RbTi5Se8 (C2/m, no. 12), neutral Ti vacancy (site 3 of 3), 28-atom simulation cell, with respect to the elemental phases | HSE06 (remark: doubtful: it includes the strain energy of another functional's geometry) | formation energy 2.37 eV
TiAu4 (I4/m, no. 87) | PBEsol | atomic volume 16.5 Å3/atom
Li3BrI2(100) surface (Imm2, no. 44), thickness t = 10.9 Å | HSE06 | calculated smallest valence-to-conduction band gap at the same k-point 5.475 eV
Pd2Cu3Ga8(010) surface (Cmmm, no. 65), thickness t = 6.1 Å | r2SCAN+SOC (remark: doubtful: it includes the strain energy of another functional's geometry) | surface energy γ 1.24 J/m^2